According to r²SCAN, TaReB4 [P-6m2] has a V/N of 9.7 A^3/atom.

At the r²SCAN+U level, Li2NiFe2O5 [P-1] shows a V/N of 9.1 A^3/atom.

At the r²SCAN level, Ca2GeSiO6 [P21/c] shows a V/N of 9.7 A^3/atom.

According to r²SCAN+U, Cu3NiO6 [P-3m1] has a V/N of 11.0 A^3/atom.

At the r²SCAN level, W4Si [I4/m] shows a V/N of 15.1 A^3/atom.

At the r²SCAN level, SrLaCrRuO6 [P2] shows a V/N of 11.9 A^3/atom.

At the r²SCAN level, Zn2GeO3 [P-1] shows a V/N of 13.7 A^3/atom.

At the r²SCAN level, Y7B [Pmmn] shows a V/N of 29.8 A^3/atom.

At the r²SCAN level, ZnW2O5 [P1] shows a V/N of 11.1 A^3/atom.

At the r²SCAN+rVV10 level, MnFeSnSe3 [P21/m] shows a V/N of 22.4 A^3/atom.

According to r²SCAN+rVV10, TaCN3 [R-3] has a V/N of 10.4 A^3/atom.

According to r²SCAN, ThB [Pnma] (no spin) has a V/N of 19.7 A^3/atom.